Computed values

The etch step H(g) → H (on its neighbour Si), with none of the surface's bonds parted (the first reaction of H• near the Si-Si back bond of (*Si)3SiH) on Si(111) with one H on each top Si atom (periodic surface cell, 1.15 nm² in area) was studied in HSE06-D3(BJ)//r2SCAN+rVV10 with a CCSD(T) cluster correction (remark: not checked against measurements), where its reaction energy relative to the separated reactants equals -0.19 eV. transfer of one I atom from adsorbed cyclo[C(CH₂CH₃)(SiI₃)CHCHCHCH] to the surface, giving cyclo[C(CH₂CH₃)(SiI₂)CHCHCHCH]*, on the silicon-terminated (111) facet of CoSi₂ was studied in RPBE//rev-vdW-DF2 (remark: not checked against measurements), where its reaction energy at infinite separation of the adsorbed species equals -0.47 eV. The reaction aniline → NHPh* + H* (by N-H scission, opening one of the surface's Si-O bonds) on amorphous SiO₂ with 4.1 Si-CH₃ groups/nm² (1.45 nm² of surface per supercell) was studied in rev-vdW-DF2//r2SCAN+rVV10 (remark: not checked against measurements; may include the release of crowding strain; one patch of a glass that a learned potential made; the slab may have a lower form), where its E(adsorbed products) − E(separated reactants) equals -0.22 eV. Within r2SCAN on r2SCAN+rVV10 geometries, the reaction In-O + HF → In-F + H-O of one molecule with one In-O bond in In₂O₃ glass (for one 2.18 Å In–O linkage taken as typical, its attacked In having 6 bonds to O and its outgoing O bridging 4 In at 102°, 104° and 128° to the linkage) (remark: the same calculation in r2SCAN+rVV10 missed its lab check on reaction energies; a learned potential made the glass; other bonds change too; the search is unsure in glasses with a metal; the molecule falls apart with no barrier) is found to have an energy of the product minus that of the free molecule plus the empty glass of 0.12 eV. the formation of AlH₂* and N(CH₃)₃* from AlH₂(N(CH₃)₃)* on the RuAl(100) surface terminated by Al atoms was studied in r2SCAN+rVV10//rev-vdW-DF2 (remark: this method puts whole depositions too far uphill), where its reaction energy at infinite separation of the adsorbed species equals 0.03 eV. the elementary step CH₂CHCH₂* + * → CH₂CCH₂* + H* on Mo(321) was studied in optB88-vdW//rev-vdW-DF2 (remark: not checked against measurements), where its reaction energy at infinite separation of the adsorbed species equals 0.03 eV. Within RPBE//rev-vdW-DF2, the elementary step PF₂* + * → PF* + F* on Rh(111) (remark: not checked against measurements) is found to have a reaction energy at infinite separation of the adsorbed species of 0.52 eV. loss of a C atom from CCC* to the Ir(111) surface, leaving C2* + C* was studied in RPBE//rev-vdW-DF2 (remark: not checked against measurements), where its reaction energy at infinite separation of the adsorbed species equals -0.40 eV. the reaction CHCC* → CH* + C2* on Si-terminated NbSi2(10-12) was studied in rev-vdW-DF2 (remark: not checked against measurements; the surface itself rearranges), where its reaction energy at infinite separation of the adsorbed species equals 0.43 eV. The reaction In (second layer) + Si (top layer) → In (top layer) + Si (second layer) (direct exchange between the top two layers; the two bonded atoms swap places directly, with no adatom or vacancy to help) on unpassivated, adsorbate-free Si(001) surface, 2×1 (slab model with a 2.36 nm² lateral cell) was studied in HSE06-D3(BJ)//r2SCAN+rVV10 (remark: not checked against measurements; the surface rearranged as it relaxed), where its reaction energy (ΔE_rxn) equals -0.69 eV. scission of surface-bound CH₂C into surface-bound CH₂ and a carbon adatom on the N/Ti termination of TiN(100) was studied in RPBE//rev-vdW-DF2 (remark: not checked against measurements), where its reaction energy at infinite separation of the adsorbed species equals 2.02 eV. the elementary step CH₂NH* + * → CHNH* + H* on Al₃Ti(110) with Al termination was studied in RPBE//rev-vdW-DF2 (remark: not checked against measurements), where its reaction energy at infinite separation of the adsorbed species equals 0.44 eV. The reaction Ru(tmm)(CO)3 → Ru(tmm)(CO)2* + CO* (Ru(tmm)(CO)3 = tricarbonyl(trimethylenemethane)ruthenium) at a full inhibitor layer of acetylacetone (enol) (bound by Hacac → C5H7O2* + ½ H2; 2.5 per nm²) on bare Ru(0001) slab (1.57 nm² of surface per supercell) was studied in rev-vdW-DF2//r2SCAN+rVV10 (remark: not checked against measurements; the inhibitors move aside, over an unknown barrier), where its E(adsorbed products) − E(separated reactants) equals -2.07 eV. Within rev-vdW-DF2, SiH₃OH* dissociation into SiH₃* and OH* on W(110) (remark: not checked against measurements) is found to have a reaction energy at infinite separation of the adsorbed species of -0.17 eV. Within HSE06-D3(BJ)//r2SCAN+rVV10, the etch step (*Si)SiCl3 + Cl(g) → *Si• + SiCl4(g) (Cl• breaking the last Si-Si back bond; once the site has reacted with 2 Cl2) on Si₀.₅Ge₀.₅(100)(2×1) with one Cl per dimer atom (periodic surface cell, 1.22 nm² in area) (remark: not checked against measurements; includes the strain of a crowded layer; one random arrangement of the alloy; other bonds change too; without the halogen atom's spin-orbit coupling) is found to have a ΔE (separated reactants → separated products) of -3.97 eV and a reaction energy from the separated reactants to the adsorbed products, before desorption of -4.37 eV. Within r2SCAN+rVV10//rev-vdW-DF2, cyclo[CH₂CH₂CH₂CH₂CH]* → cyclo[CH₂CH₂CH₂CHCH]* + H* on Al/Ni-terminated NiAl(110) (remark: not checked against measurements) is found to have a reaction energy at infinite separation of the adsorbed species of -0.19 eV.